Calculated properties

[transition-state theory on ωB97M-V//r2SCAN+rVV10] amorphous TiO2 with 4.1 OH/nm², pyridine adsorbed, 1.46 nm² of surface per supercell (remark: not checked against measurements; one patch of a glass that a learned potential made): Arrhenius activation energy of molecular desorption at 250 °C = 1.27 eV, lg(k_des/s⁻¹), molecular desorption, T = 150 °C = 1.9, lg(k_des/s⁻¹), molecular desorption, T = 250 °C = 4.8, lg(k_des/s⁻¹), molecular desorption, T = 350 °C = 6.8, lg(k_des/s⁻¹), molecular desorption, T = 450 °C = 8.2
[RPBE] Cu at the Σ7 (0001) twist grain boundary in hcp Ru, one solute atom per 1.33 nm² (remark: the same calculation in r2SCAN missed its lab check): segregation energy at the most stable site, relative to a substitutional site in bulk Ru (negative = favorable segregation) = -0.55 eV
[PBEsol] amorphous Al2O3 with 7.2 OH per nm², band of the bend of OH bonded to Al (one mode per cell) at the reacting site before the step O-H* + SiMe3(NMe2) → O-SiMe3* + HNMe2, 1.1 nm² cell (remark: not checked against measurements; one small patch, and a learned potential made the glass; rough, from few k-points): IR intensity per cell summed over both in-plane directions = 110 km/mol
[r2SCAN with HSE06 band edges] ZrO2 (space group Pca21), Ni on Zr's site, in the growth that favours it most, with chemical potentials relative to the elements of -1.31 eV for Ni and -8.99 eV for Zr (remark: not checked against measurements): E_form at the VBM (q = +2) = 0.68 eV, E_form at the VBM (q = +1) = 1.75 eV, E_form at the VBM (q = 0) = 2.82 eV, E_form at the VBM (q = -1) = 4.26 eV, E_form at the VBM (q = -2) = 6.11 eV, E_form at the VBM (q = -3) = 10.99 eV